Calculated properties

Crystal  Symmetry  Functional  Remark  E_mix (ref. SrInAl2Sb and SrCdAl2Sb, both P3m1) [meV atom⁻¹]
Sr3CdIn2Al6Sb3  P31m  LAK  doubtful: it includes the strain energy of another functional's geometry  0.650